First-principles data

1. O-deficient monoclinic Hf0.25Zr0.75O2 (P21/c) with 3.12% of O sites vacant and uncompensated, stress-free, one quasi-random Zr24Hf8O62 cell: r2SCAN+rVV10 (remark: not checked against measurements) pseudocubic lattice parameter, shortest axis 5.116 Å, intermediate pseudocubic lattice parameter 5.218 Å, longest pseudocubic lattice parameter 5.273 Å
2. scandium-doped ZrO2, monoclinic P21/c polymorph, 6.25% cation-site substitution, 1.56% of O sites vacant as compensation, clamped to the polar phase's (001) plane at +3% biaxial strain, in its own lowest orientation, one quasi-random Zr30Sc2O63 cell: r2SCAN (remark: not checked against measurements) pseudocubic lattice parameter, shortest axis 5.128 Å, intermediate pseudocubic lattice parameter 5.223 Å, longest pseudocubic lattice parameter 5.434 Å
3. tetragonal (P42/nmc) ZrO2 with Mn on 9.38% of the cation sites and compensating vacancies on 4.69% of the O sites, stress-free, one quasi-random Zr29Mn3O61 cell: LDA (remark: not checked against measurements; an electronic state is unsure) pseudocubic lattice parameter, shortest axis 5.027 Å, intermediate pseudocubic lattice parameter 5.028 Å, longest pseudocubic lattice parameter 5.074 Å
4. scandium-doped HfO2, monoclinic P21/c polymorph, 12.5% cation-site substitution, 3.12% of O sites vacant as compensation, clamped to the polar phase's (001) plane at -2% biaxial strain, in its own lowest orientation, one quasi-random Hf28Sc4O62 cell: LDA (remark: not checked against measurements) pseudocubic lattice parameter, shortest axis 4.887 Å, intermediate pseudocubic lattice parameter 5.051 Å, longest pseudocubic lattice parameter 5.305 Å
5. calcium-doped HfO2, monoclinic P21/c polymorph, 6.25% cation-site substitution, 3.12% of O sites vacant as compensation, clamped to the polar phase's (111) plane at +2% biaxial strain, in its own lowest orientation, one quasi-random Hf30Ca2O62 cell: LDA (remark: not checked against measurements) pseudocubic lattice parameter, shortest axis 4.920 Å, intermediate pseudocubic lattice parameter 5.072 Å, longest pseudocubic lattice parameter 5.259 Å
6. tetragonal ZrO2:Sc,Nb (P42/nmc, 6.25% Sc and 6.25% Nb relative to all cations), stress-free, one quasi-random Zr28Sc2Nb2O64 cell: LDA (remark: not checked against measurements) pseudocubic lattice parameter, shortest axis 5.019 Å, intermediate pseudocubic lattice parameter 5.026 Å, longest pseudocubic lattice parameter 5.108 Å
7. charge-compensated Be-doped tetragonal HfO2 (P42/nmc) with Be on 9.38% of cation sites and vacancies on 4.69% of O sites, stress-free, one quasi-random Hf29Be3O61 cell: PBEsol (remark: not checked against measurements; the tetragonal cell is distorted, and is tetragonal only on average) pseudocubic lattice parameter, shortest axis 5.043 Å, intermediate pseudocubic lattice parameter 5.058 Å, longest pseudocubic lattice parameter 5.162 Å
8. tetragonal (P42/nmc) HfO2 with Er on 6.25% of the cation sites and compensating vacancies on 1.56% of the O sites, clamped to the polar phase's (001) plane at -2% biaxial strain, in its own lowest orientation, one quasi-random Hf30Er2O63 cell: PBEsol (remark: not checked against measurements) pseudocubic lattice parameter, shortest axis 4.931 Å, intermediate pseudocubic lattice parameter 5.109 Å, longest pseudocubic lattice parameter 5.135 Å